Compound, Symmetry, Method, Bulk modulus [GPa]
Mg4VO5, #166, r2SCAN+rVV10, 174